PBEsol run on InMgCa (No. 129), pressurized to 4 GPa finished: electronic density of states near the Fermi level (within about 0.2 eV) = 0.401 states/eV per atom